First-principles data

crystal & case & method & remark & result \\
\hline
α-cristobalite SiO$_{2}$(101) surface with 4.9 single silanol groups per nm² & C atom (bonded to H, 2 C and Mg; one of 7 alike) of intact adsorbed MgCp2, 0.61 nm⁻² coverage & r2SCAN ΔSCF on r2SCAN+rVV10 geometries & its lab check passed, but had no case like this; partly dissociated, with a bond stretched by over 18% & E$_{B}$(C 1s) (adsorbate-free surface E$_{vac}$ = 0, calibrated to one experimental line) 289.49 eV \\
zinc blende Al$_{0.67}$Sc$_{0.33}$N doped with 8.33% Lu on the cation sites & relaxed lattice parameters and positions (zero stress), one Al$_{28}$Sc$_{16}$Lu$_{4}$N$_{48}$ SQS, no configurational averaging & r²SCAN & not checked against measurements & energy relative to the wurtzite phase 128.0 meV per formula unit \\